DFT results

Q: What does PBEsol on HSE06 geometries give for a nearest-neighbor Ba<sub>Hf</sub>–N<sub>O</sub> pair in monoclinic hafnium dioxide (charge +2, spin 1/2, on the O site with 3 Hf at a mean 2.08 Å, about C1 symmetry, nucleus: Hf with 6 O at 2.00 to 2.22 Å, 3.26 Å from the atom with the most spin) (remark: the isotropic part lacks core polarization)?
A: The ¹⁷⁷Hf isotropic hyperfine parameter a<sub>iso</sub> is 5.53 MHz and the dipolar ¹⁷⁷Hf hyperfine coupling constant T (A∥ = a<sub>iso</sub> + 2T) is 1.49 MHz.